Computed values

Formula	Symmetry	System	Method	Calculated direct band gap [eV]
HfSeH2	R3m, no. 160	-2.25% biaxial strain in the (0001) plane, other dimensions held	mBJ	1.818